Within r2SCAN + one-dimensional multiphonon theory with HSE06 coupling, rhenium incorporated on the hafnium sublattice in monoclinic HfO₂ (total magnetic moment 2 μB for q = +1 and 3 μB for q = 0) (remark: a lower electronic state was found; from an extrapolated curve; other routes probably dominate; depends on where the coupling is taken; such values missed their lab check badly, and real capture can be far faster) is found to have a direct multiphonon-emission cross section for conduction-band electron capture at 300 K, q = +1 of 4e-15 cm².